DFT results

Calculations on V₂O (P-3m1, trigonal) with HISS yield a D(E) averaged from about 0.2 eV below to about 0.2 eV above E_F of 0.416 states/eV per atom and an average Fermi velocity of 3.576 10⁵ m/s.
Calculations on V₅In (Cmmm, orthorhombic) with r2SCAN+SOC yield a V/N of 14.5 A^3/atom.
Calculations on RbMgH₂F (P4/mmm, tetragonal) with DFT-r2SCAN yield a cell parameter a of 4.077 Å, a c-axis lattice parameter of 4.098 Å, a calculated density of 3.188 g/cm3, a mean nearest-neighbour distance of 2.210 Å and an average distance from F to its 2 nearest neighbors of 2.049 Å.
Calculations on Mg₃Zn₅Ge₄ (P-43m, cubic) with r2SCAN+D3(BJ)-ATM yield an E_f of -0.09 eV atom⁻¹.
With DFT-HSE06, we obtain for L12 TaCo3 (Pm-3m) a wavenumber of the lowest-lying optical phonon at the Brillouin zone centre (negative if imaginary) of 178.8 cm-1.
With DFT-r2SCAN, we obtain for TlPF₆ (R-3, rhombohedral) a static ε_r of 8.8.
Calculations on NaGaGe (P6₃/mmc, hexagonal) with rSCAN yield an E_f of -0.20 eV atom⁻¹.
With DFT-r2SCAN, we obtain for ZrGe2O6 (P-31m) an E_f of -2.49 eV atom⁻¹.
With PET-MAD-S 1.6 (machine-learned potential), we obtain for Pb₃MgSe₄ (R-3m, rhombohedral) a bulk modulus K of 51 GPa.
Calculations on Ge6Se2Te3S (C2) with SevenNet-l3i5 (machine-learned potential) yield a wavenumber of the lowest-lying optical phonon at the Brillouin zone centre (negative if imaginary) of -41.38 cm-1.
With SG4, we obtain for hR24-WB₃ (R-3m, rhombohedral) a wavenumber of the lowest-lying optical phonon at the Brillouin zone centre (negative if imaginary) of 192.3 cm-1.
With DFT-HSE06, we obtain for Na₂Cu₂ZrS₄ (C2/m, monoclinic) a wavenumber of the lowest-lying optical phonon at the Brillouin zone centre (negative if imaginary) of 65.88 cm-1.